Computed values

## AlAgY (10-10) (space group P-62m), d<sub>slab</sub> = 6.2 Å
HSE results
workfunction: 3.0 eV

## NiNb<sub>5</sub>, thin film exposing the (010) face, approximately 13 Å thick, {110} in cubic notation
optB88-vdW results
workfunction: 4.3 eV

## Ag<sub>5</sub>Au<sub>6</sub>Ge (001) (space group Immm), d<sub>slab</sub> = 12.2 Å
SG4 results
remark: doubtful: the k-mesh, or the interpolation on it, may be too coarse
workfunction: 4.6 eV

## V<sub>2</sub>TaSi<sub>6</sub> (001) (space group C222), d<sub>slab</sub> = 19.2 Å
r2SCAN+SOC results
workfunction: 4.3 eV

## ZnAu<sub>2</sub>Ca<sub>2</sub>, thin film exposing the (100) face, film thickness ~11 Å, plane indexed on the ordered lattice, Ba replacing the outermost Ca atoms
GGA-PBEsol results
workfunction: 2.3 eV

## Sc<sub>3</sub>CAs (100) (space group Cmcm), d<sub>slab</sub> = 7.1 Å
r2SCAN+SOC results
workfunction: 3.2 eV

## MnCr<sub>5</sub>, thin film exposing the (100) face, approximately 13 Å thick, {100} in cubic notation
BEEF-vdW results
remark: doubtful
workfunction: 4.0 eV

## NaCuF3 (space group Pnma), (100) surface, 11.1 Å film
DFT-LDA results
remark: doubtful
workfunction: 6.4 eV

## InZr<sub>2</sub>N (11-20) (space group R-3m), d<sub>slab</sub> = 8.1 Å
GGA-PBEsol results
workfunction: 3.4 eV

## VTiN (100) (space group P4/nmm), d<sub>slab</sub> = 7.5 Å
r²SCAN results
workfunction: 3.4 eV

## In<sub>2</sub>Ir<sub>2</sub>Sr (100) (space group I4/mmm), d<sub>slab</sub> = 4.5 Å
GGA-PBEsol results
workfunction: 3.8 eV

## Ta2S3, (110) film, about 11 Å thick
r²SCAN results
workfunction: 3.4 eV

## WV<sub>3</sub> (110) (space group Fm-3m), d<sub>slab</sub> = 4.3 Å
GGA-PBEsol results
workfunction: 4.8 eV

## Sn<sub>2</sub>CdMgK<sub>4</sub> (11-20) (space group P-6m2), d<sub>slab</sub> = 7.8 Å
GGA-PBEsol results
workfunction: 2.7 eV

## GaCoIrSc (110) (space group F-43m), d<sub>slab</sub> = 6.4 Å
r²SCAN results
remark: doubtful: the cells may be in different spin or electronic states, so their differences needn't come from the stated change
workfunction: 4.1 eV

## Co2Ni2Cu, (10-10) film, about 8 Å thick (on the ordered crystal's own axes), with Pt for the outermost Ni
HSE12s results
remark: doubtful
workfunction: 4.1 eV

## Ga<sub>3</sub>Nb<sub>4</sub>Ta (101) (space group I4/mcm), d<sub>slab</sub> = 9.1 Å
GGA-PBEsol results
workfunction: 4.2 eV

## NiPd<sub>3</sub>PtFe<sub>5</sub> (110) (space group P4mm), d<sub>slab</sub> = 5.6 Å
HSE03 results
workfunction: 4.5 eV

## AuZr<sub>4</sub>Ge (101) (space group P4/mcc), d<sub>slab</sub> = 8.4 Å
HSE results
workfunction: 3.6 eV

## CuYbAs<sub>2</sub> (100) (space group P4/nmm), d<sub>slab</sub> = 3.9 Å
HSEsol results
workfunction: 4.8 eV

## In<sub>4</sub>Zr<sub>5</sub>Hf (110) (space group P4/mmm), d<sub>slab</sub> = 8.8 Å
HISS results
workfunction: 4.0 eV

## Sc5Bi4Se (space group I4/mmm), (100) surface, 8.3 Å film
optPBE-vdW results
workfunction: 4.0 eV

## AlSc<sub>2</sub>N<sub>3</sub> (100) (space group P2<sub>1</sub>/m), d<sub>slab</sub> = 5.3 Å
r2SCAN+D3(BJ) results
workfunction: 3.3 eV

## Au<sub>2</sub>Y<sub>3</sub>Ge<sub>4</sub> (010) (space group C2/m), d<sub>slab</sub> = 8.7 Å
GGA-PBEsol results
workfunction: 3.8 eV